r²SCAN gives the 24 Zn atoms in a-InGaZnO4 (low density, 5.53 g/cc) (pristine structure from quench run 2) (remark: not checked against measurements; a learned potential made the glass) a mean initial-state 1s binding energy of the 15 Zn atoms bound to 4 O minus that of all Zn atoms of 0.02 eV and a mean initial-state 1s binding energy of the 7 Zn atoms bound to 5 O minus that of all Zn atoms of -0.29 eV.